Calculated properties

Q: What does HSE06 give for orthorhombic Pca2_1 HfO2:La (6.25% of cation sites) with compensating vacancies on 1.56% and additional uncompensated vacancies on 3.12% of the O sites (fully relaxed (zero stress), one Hf30La2O61 SQS realization, single ferroelectric domain, Voigt axes 1 ∥ long lattice vector and 3 ∥ P counted from fluorite) (remark: not checked against measurements)?
A: The piezoelectric constant e33 is -1.45 C/m², the piezoelectric constant e31 is -1.74 C/m², the piezoelectric constant e32 is -1.40 C/m², the piezoelectric constant e15 is -0.30 C/m² and the piezoelectric constant e24 is 0.50 C/m².